Calculated properties

Crystal; System; Method; Remark; Result
a-Ta2O5 slab with 4.7 surface OH per nm²; "reaction O-H* + Ru(EtCp)2 → O-Ru(EtCp)* + EtCpH (Ru(EtCp)2 = bis(ethylcyclopentadienyl)ruthenium) at a full inhibitor layer of acetylacetone (enol) (bound by Hacac + OH* → C5H7O2* + H2O; 3.1 per nm²), 1.27 nm² cell, gas at 10 Pa"; transition-state theory on ωB97M-V//r²SCAN+rVV10; "not checked against measurements; no saddle was found; one patch of a glass that a learned potential made; the products lie above the transition state; the slab has a lower form; with estimated vibrations"; log10 of the reaction probability at 250 °C -17.7
H2S/α-quartz SiO2(0001), geminal silanol density 9.7 nm⁻²; coverage 0.70 per nm², intact; ωB97M-V//r²SCAN+rVV10; the same calculation in r2SCAN+rVV10 missed its lab check; ΔE_ads (negative means binding) -0.26 eV